Simulation summary

PtFeV6 [No. 200] was studied in r2SCAN, where its average Bader volume per V atom equals 11.2 Å3, its average Bader volume per Fe atom equals 16.4 Å3 and its average Bader volume per Pt atom equals 22.0 Å3.